{"compound": "ordered K0.5Na0.5HgBr3", "space_group": "R-3", "system": "(11-20)-oriented surface, 7.1 Å thick film", "method": "HSE12+SOC", "conduction band minimum below the vacuum level [eV]": 3.63}
{"compound": "RbCaF3", "space_group": "P4/mbm", "system": "(100)-oriented surface, 12.5 Å thick film", "method": "HSE06", "conduction band minimum below the vacuum level [eV]": 1.21}
{"compound": "ordered AlP0.2As0.2Sb0.6", "space_group": "Imm2", "system": "(100)-oriented surface, 8.4 Å thick film", "method": "r²SCAN", "conduction band minimum below the vacuum level [eV]": 4.11}
{"compound": "LaNiBi", "space_group": "F-43m", "system": "(110)-oriented surface, 4.7 Å thick film", "method": "HSE06", "conduction band minimum below the vacuum level [eV]": 2.38}
{"compound": "BiSO3F", "space_group": "P21/m", "system": "(100) surface, 9.1 Å film", "method": "PBEsol", "conduction band minimum below the vacuum level [eV]": 3.11}
{"compound": "PbZnTe2", "system": "two-dimensional crystal", "method": "optPBE-vdW", "remark": "doubtful", "conduction band minimum below the vacuum level [eV]": 4.46}
{"compound": "LiO", "space_group": "Pnma", "system": "(010)-oriented surface, 9.8 Å thick film", "method": "TASK", "conduction band minimum below the vacuum level [eV]": 1.33}
{"compound": "GaBP2", "space_group": "P3m1", "system": "(11-20)-oriented surface, 5.2 Å thick film", "method": "MS0", "conduction band minimum below the vacuum level [eV]": 5.10}
{"compound": "Cs2AgCl", "space_group": "Cmcm", "system": "(001)-oriented surface, 9.8 Å thick film", "method": "HSE06", "conduction band minimum below the vacuum level [eV]": 1.61}
{"compound": "InGaNAs", "space_group": "R3m", "system": "(11-20)-oriented surface, 5.6 Å thick film", "method": "PBEsol", "conduction band minimum below the vacuum level [eV]": 4.62}
{"compound": "Y2SSeH2", "space_group": "P-3m1", "system": "(11-20)-oriented surface, 9.4 Å thick film", "method": "r²SCAN", "conduction band minimum below the vacuum level [eV]": 2.73}
{"compound": "ordered Ga0.2Al0.8As0.8Sb0.2", "space_group": "I-4m2", "system": "(100)-oriented surface, 8.2 Å thick film", "method": "r2SCAN+rVV10", "conduction band minimum below the vacuum level [eV]": 4.15}
{"compound": "Ca2ScBiO6", "space_group": "P21/c", "system": "(010) surface, 5.8 Å film", "method": "PBEsol", "conduction band minimum below the vacuum level [eV]": 4.25}
{"compound": "Ba2PdSe", "space_group": "R-3m", "system": "(11-20)-oriented surface, 4.6 Å thick film", "method": "r²SCAN", "conduction band minimum below the vacuum level [eV]": 1.94}
{"compound": "Sr2ScO3F", "space_group": "P4/nmm", "system": "(100)-oriented surface, 10.1 Å thick film", "method": "HSE06", "conduction band minimum below the vacuum level [eV]": 1.04}
{"compound": "In2Si2P3Br3", "system": "sheet", "method": "r²SCAN", "remark": "doubtful", "conduction band minimum below the vacuum level [eV]": 4.04}
{"compound": "MgSe2", "space_group": "C2/m", "system": "(100) surface, 9.2 Å film", "method": "r²SCAN", "conduction band minimum below the vacuum level [eV]": 5.10}
{"compound": "ordered Cd0.6Zn0.4S0.4Se0.6", "space_group": "R3m", "system": "(11-20)-oriented surface, 6.1 Å thick film", "method": "PBEsol", "conduction band minimum below the vacuum level [eV]": 4.02}
{"compound": "ScCoH3", "space_group": "Cmcm", "system": "(100)-oriented surface, 6.9 Å thick film", "method": "HSE06", "conduction band minimum below the vacuum level [eV]": 2.88}
{"compound": "KN3", "space_group": "R-3m", "system": "(11-20)-oriented surface, 10.3 Å thick film", "method": "LAK", "conduction band minimum below the vacuum level [eV]": 0.89}
{"compound": "diamond cubic Si", "space_group": "Fd-3m", "system": "(311)-oriented surface, 6.6 Å film with H-terminated surfaces", "method": "N12", "conduction band minimum below the vacuum level [eV]": 3.08}
{"compound": "SiAs", "system": "two-dimensional crystal", "method": "mBEEF", "conduction band minimum below the vacuum level [eV]": 3.78}
{"compound": "Cu2SiS3", "system": "(010) film, about 11 Å thick (on the ordered crystal's own axes)", "method": "HSE06", "conduction band minimum below the vacuum level [eV]": 4.09}
{"compound": "ordered Cd0.6Zn0.4S", "space_group": "Imm2", "system": "(100)-oriented surface, 4.0 Å thick film", "method": "LDA", "conduction band minimum below the vacuum level [eV]": 3.58}